Calculated properties

We ran DD-r2SCAN on Bi at the Ga position in cubic GaAs (net spin 0 μB at charge +2 and 1 μB at charge +1) (remark: from an extrapolated curve; such barriers missed their lab check, and real ones can be far lower) and found that its Eb,n (classical, CC diagram, q = +2 before capture) is 1.51 eV.
We ran r2SCAN on Be on Ga's site next to Ca on Ga's site in wurtzite GaN (P63mc) (net spin 0 μB at charge 0 and 1 μB at charge -1) (remark: one vibration describes it poorly; such barriers missed their lab check, and real ones can be far lower) and found that its Eb,n (classical, CC diagram, q = 0 before capture) is 0.14 eV.
We ran DD-r2SCAN on an Al interstitial in 2H-AlN (net spin 1 μB at charge 0 and 0 μB at charge -1, in a metastable form at charge -1) (remark: such barriers missed their lab check, and real ones can be far lower) and found that its Eb,n (classical, CC diagram, q = 0 before capture) is 0.00 eV and its Marcus-theory energy barrier to electron capture, initial charge 0 is 0.00 eV.
We ran HSE06 on Sb at the Hf position in hafnon (HfSiO4) (net spin 1 μB at charge -4 and 0 μB at charge -5) (remark: one charge is never the lowest (negative U); it has rearranged away from the named sites; an unsure charge correction; such barriers missed their lab check, and real ones can be far lower) and found that its Eb,n (classical, CC diagram, q = -4 before capture) is 0.05 eV and its Marcus-theory energy barrier to electron capture, initial charge -4 is 0.05 eV.
When interstitial W in monoclinic HfO2 (P21/c) (net spin 0 μB at charge +2 and 1 μB at charge +1) is calculated with HSE06 (remark: such barriers missed their lab check, and real ones can be far lower), the Eb,n (classical, CC diagram, q = +2 before capture) is 0.09 eV and the Marcus-theory energy barrier to electron capture, initial charge +2 is 0.04 eV.
We ran r2SCAN on S at the O position in monoclinic Ga2O3 (on the O site with 3 Ga neighbours at a mean 1.91 Å, net spin 0 μB at charge +2 and 1 μB at charge +1) (remark: one charge is never the lowest (negative U); one vibration describes it poorly; the host also self-traps holes; such barriers missed their lab check, and real ones can be far lower) and found that its hole capture barrier Eb (classical, CCD, initial charge state q = +1) is 0.41 eV.
We ran r2SCAN on a Te monovacancy in sphalerite ZnTe (net spin 0 μB at charge +2 and 1 μB at charge +1) (remark: one charge is never the lowest (negative U); one vibration describes it poorly; such barriers missed their lab check, and real ones can be far lower) and found that its Eb,n (classical, CC diagram, q = +2 before capture) is 0.00 eV, its Marcus-theory energy barrier to electron capture, initial charge +2 is 0.01 eV, its hole capture barrier Eb (classical, CCD, initial charge state q = +1) is 0.03 eV and its Marcus hole-capture barrier, q = +1 is 0.09 eV.
We ran r2SCAN on Mg at the Zr position in monoclinic ZrO2 (net spin 1 μB at charge +1 and 0 μB at charge 0) (remark: the same atoms are lower as another defect; such barriers missed their lab check, and real ones can be far lower) and found that its Eb,n (classical, CC diagram, q = +1 before capture) is 1.39 eV.
When Ge at the Zn position in cubic ZnS (net spin 1 μB at charge +1 and 0 μB at charge 0) is calculated with HISS (remark: from an extrapolated curve; such barriers missed their lab check, and real ones can be far lower), the Eb,n (classical, CC diagram, q = +1 before capture) is 0.48 eV.
We ran HISS on Ge on La's site in hexagonal La2O3 (P-3m1) (net spin 0 μB at charge +1 and 1 μB at charge 0) (remark: one charge is never the lowest (negative U); the carrier changes its orbital on the way; the host also self-traps holes; such barriers missed their lab check, and real ones can be far lower) and found that its hole capture barrier Eb (classical, CCD, initial charge state q = 0) is 1.05 eV.
We ran DD-r2SCAN on Sr at the Hf position in HfZrO4 (No. 7) (net spin 1 μB at charge -1 and 0 μB at charge -2) (remark: one charge is never the lowest (negative U); such barriers missed their lab check, and real ones can be far lower) and found that its Eb,n (classical, CC diagram, q = -1 before capture) is 1.41 eV.
We ran HSE06 on a substitutional Cl impurity in C (No. 227) (net spin 2 μB at charge +1 and 3 μB at charge 0) (remark: the spin is unsure; the carrier changes its orbital on the way; from an extrapolated curve; such barriers missed their lab check, and real ones can be far lower) and found that its Eb,n (classical, CC diagram, q = +1 before capture) is 1.21 eV and its hole capture barrier Eb (classical, CCD, initial charge state q = 0) is 1.34 eV.